Computed values

We ran vdW-DF2 on CsHg2TlTe3Se (P1, No. 1) (remark: doubtful: it includes the strain energy of another functional's geometry) and found that its energy of mixing ΔE_mix (reference states: CsHg2TlTe4 and CsHg2TlSe4, both in space group I222) is 4.157 meV atom⁻¹.
We ran CAM-B3LYP on CsHg2TlTe2Se2 (C2) (remark: doubtful: it includes the strain energy of another functional's geometry) and found that its energy of mixing ΔE_mix (reference states: CsHg2TlTe4 and CsHg2TlSe4, both in space group I222) is 5.707 meV atom⁻¹.